First-principles data

Cu3Fe5O9 (#157) by r2SCAN => largest atomic magnetic moment 3.83 μB
ZnBe2Cl6 (#43) by PBE => ΔHf -1.4 eV atom⁻¹
KBa2BrO6 (Fm-3m) by HSE06 => theoretical bandgap 3.6 eV
MnCrVS3 (#9) by r2SCAN => calculated density 4.31 g/cm^3, energy relative to competing phases 51 meV per atom, cohesive energy 4.44 eV atom⁻¹
KTiCl3 (C2/c) by r2SCAN+U+rVV10 => calculated density 2.53 g/cm^3, energy relative to competing phases -16 meV per atom
Rb2Y2SnSe5 (#11) by HSE06 => theoretical minimum direct energy gap 1.65 eV
Rb2MgBr2Cl2 (I4/mmm) by r2SCAN+rVV10 => volume per atom 30 Å^3/atom
K2CrTe2 (C2/m) by HSE06 => theoretical minimum direct energy gap 0.62 eV